Crystal  Space group  Functional  Result
RbK₄I₄Br  I4/m, tetragonal  r2SCAN+rVV10  Br 4p electron count per atom (filled states) 5.8; occupied Br 4p band center relative to the valence band maximum -1.00 eV
Tm₂Co₂Al  Immm, orthorhombic  r2SCAN meta-GGA  Vzz at the Co nucleus 1.65 ×10²¹ V/m²; Co-site field-gradient asymmetry parameter 0.15; magnitude of the Co quadrupole coupling constant 16.7 MHz; highest-frequency Co NQR line 3.58 MHz; Vzz at the Al nucleus 2.89 ×10²¹ V/m²; Al-site field-gradient asymmetry parameter 0.77
Sr3TaP3O  Pnma  r2SCAN+rVV10  magnitude of the O quadrupole coupling constant 0.264 MHz; highest-frequency O NQR line 0.079 MHz
CsCu₅S₃  Pmma, orthorhombic  r2SCAN shifted to the HSE06 gap  computed absorption threshold measured from the band-gap energy 0.51 eV; direct absorption onset at α = 10 μm⁻¹ 2.08 eV; direct-transition absorption coefficient α(589 nm) 10 per μm; η_max of an ideal 0.5 μm thick solar cell (direct transitions only) 21.1 %